Simulation summary

Al1 Ru4 Ti5 [P4/mmm], neutral vacancy on the Al sublattice (V_Al), 40-atom cell, from the pure elements / r2SCAN meta-GGA (remark: doubtful) / formation enthalpy 1.8 eV
As3 Nb4 P3 Ta2 [C2], neutral antisite P on the Nb sublattice (P_Nb) (site 3 of 3), 36-atom cell, from the pure elements / PET-OMat-S+D3(BJ) (machine-learned potential) / formation enthalpy 3.3 eV
Mg2 Pd3 Si1 [R-3m], neutral antisite Pd on the Si sublattice (Pd_Si), 24-atom cell, from the pure elements / vdW-DF3-opt1 (remark: doubtful: it includes the strain energy of another functional's geometry) / formation enthalpy 1.8 eV
Co2 Si2 U1 [Fmmm], neutral antisite Co on the Si sublattice (Co_Si), 30-atom cell, from the pure elements / GGA-PBEsol / formation enthalpy 1.3 eV
Al3 Pt1 Ru4 Ti2 [R3m], neutral antisite Al on the Ti sublattice (Al_Ti) (next to 6 Al, 1 Pt and 7 Ru), 30-atom cell, from the pure elements / PET-OMAD-S (machine-learned potential) / formation enthalpy 0.5 eV
S1 Se1 W1 [Pmma], neutral vacancy on the W sublattice (V_W) (next to 4 S and 2 Se), 24-atom cell, from the pure elements / rev-vdW-DF2 (remark: doubtful: it includes the strain energy of another functional's geometry) / formation enthalpy 5.5 eV
Al2 P3 Sc1 [P-6m2], neutral vacancy on the Al sublattice (V_Al), 24-atom cell, from the pure elements / r2SCAN meta-GGA / formation enthalpy 3.5 eV
La1 Pt8 Sr3 [Cm], neutral C at an interstitial site (C_i), 36-atom cell, from the pure elements / r²SCAN+D3(BJ)-ATM+SOC (remark: doubtful: it includes the strain energy of another functional's geometry) / formation enthalpy 1.8 eV
Ba1 La2 Zn3 [P4/mmm], neutral vacancy on the Zn sublattice (V_Zn) (14-fold site), 24-atom cell, from the pure elements / r2SCAN meta-GGA / formation enthalpy 1.2 eV
Ag1 Ge1 O5 Ta1 [C2/c], neutral vacancy on the Ag sublattice (V_Ag), 32-atom cell, from the pure elements / r2SCAN meta-GGA / formation enthalpy 1.0 eV
Ca1 Fe4 O12 Sr3 [Amm2], neutral vacancy on the Sr sublattice (V_Sr) (site 1 of 3), 40-atom cell, from the pure elements / HSE06 hybrid DFT (remark: doubtful: it includes the strain energy of another functional's geometry) / formation enthalpy 9.5 eV
Co1 Pd6 Zn1 [P4/mmm], neutral H at an interstitial site (H_i), 32-atom cell, from the pure elements / PET-OMat-S (machine-learned potential) / formation enthalpy -0.1 eV
Au12 Bi1 In3 [Amm2], neutral vacancy on the In sublattice (V_In) (site 2 of 2), 32-atom cell, from the pure elements / PET-OMat-S (machine-learned potential) / formation enthalpy 1.2 eV
S3 Se1 Te2 Zn6 [Cm], neutral vacancy on the Zn sublattice (V_Zn) (site 6 of 6), 24-atom cell, from the pure elements / GGA-PBEsol (remark: doubtful: it relaxed to a cell whose proportions differ from the given one's by over 8%) / formation enthalpy 2.4 eV
P2 Rh2 Sr1 [I4/mmm], neutral antisite P on the Rh sublattice (P_Rh), 25-atom cell, from the pure elements / r²SCAN-L (remark: doubtful: it includes the strain energy of another functional's geometry) / formation enthalpy 2.4 eV
Ir1 Pd3 [I4/mmm], neutral vacancy on the Ir sublattice (V_Ir), 32-atom cell, Ir-rich / r2SCAN meta-GGA / formation enthalpy 0.4 eV
As1 Ga6 P2 Sb3 [P3m1], neutral antisite Sb on the P sublattice (Sb_P) (site 1 of 2), 36-atom cell, from the pure elements / MACE-MPA-0 (machine-learned potential) / formation enthalpy 0.3 eV
Nb5 W2 [I4/mmm], neutral vacancy on the W sublattice (V_W), 35-atom cell, W-rich / r²SCAN+SOC (remark: doubtful: it includes the strain energy of another functional's geometry) / formation enthalpy 3.8 eV
Al1 Ga5 In2 P8 [P3m1], neutral antisite In on the Ga sublattice (In_Ga) (site 3 of 5), 48-atom cell, from the pure elements / r²SCAN+D3(BJ)-ATM / formation enthalpy 0.3 eV
Al2 Eu1 Ge2 [P-3m1], neutral antisite Ge on the Al sublattice (Ge_Al), 30-atom cell, from the pure elements / MACE-MPA-0 (machine-learned potential) / formation enthalpy 0.7 eV
Mg3 Mn1 N3 [Cmcm], neutral vacancy on the N sublattice (V_N) (5-fold site), 28-atom cell, from the pure elements / r²SCAN+rVV10 / formation enthalpy 2.9 eV
Al3 Ni1 Y3 [P-1], neutral vacancy on the Al sublattice (V_Al) (next to 2 Al and 3 Ni), 28-atom cell, from the pure elements / MACE-MPA-0 (machine-learned potential) / formation enthalpy 2.1 eV
MnAu14Ge [Amm2], neutral Mn interstitial, 32-atom cell, from the pure elements / r²SCAN+rVV10 (remark: doubtful: it includes the strain energy of another functional's geometry) / formation enthalpy 0.6 eV
Ir4 Sn3 Sr2 Zn1 [P-4m2], neutral vacancy on the Sn sublattice (V_Sn) (4-fold site), 30-atom cell, from the pure elements / r²SCAN+SOC (remark: doubtful: it includes the strain energy of another functional's geometry) / formation enthalpy 2.6 eV
Ru3 Ta1 [P6_3/mmc], neutral antisite Ta on the Ru sublattice (Ta_Ru), 24-atom cell, Ru-rich / r2SCAN meta-GGA / formation enthalpy 0.4 eV
Hf3 Mo2 Pd1 [Cmmm], neutral antisite Mo on the Pd sublattice (Mo_Pd), 24-atom cell, from the pure elements / HSE06 hybrid DFT (remark: doubtful: it includes the strain energy of another functional's geometry) / formation enthalpy 2.6 eV
Ti7Al6 [R-3m], neutral Ti vacancy (6-fold site), 52-atom cell, Al-rich / r2SCAN meta-GGA / formation enthalpy 0.6 eV
Br1 La5 Sn3 [P6_3/mcm], neutral vacancy on the Sn sublattice (V_Sn), 36-atom cell, from the pure elements / PET-OMat-S (machine-learned potential) / formation enthalpy 2.9 eV
Nb14 Pt1 W1 [Cmmm], neutral vacancy on the Nb sublattice (V_Nb) (site 3 of 6), 32-atom cell, from the pure elements / r²SCAN+D3(BJ) / formation enthalpy 3.6 eV
Ir1 O6 Sc3 [R-3], neutral vacancy on the Ir sublattice (V_Ir) (site 1 of 2), 40-atom cell, from the pure elements / r2SCAN meta-GGA (remark: doubtful: two programs disagree under PBEsol) / formation enthalpy 2.0 eV
As4 K7 Nb1 [Pmn2_1], neutral vacancy on the K sublattice (V_K) (11-fold site), 24-atom cell, from the pure elements / DFT-LDA (remark: doubtful: it includes the strain energy of another functional's geometry) / formation enthalpy 1.4 eV
Ba4 Bi1 P1 [P4/mmm], neutral antisite Bi on the Ba sublattice (Bi_Ba), 24-atom cell, from the pure elements / r²SCAN+rVV10 / formation enthalpy 0.4 eV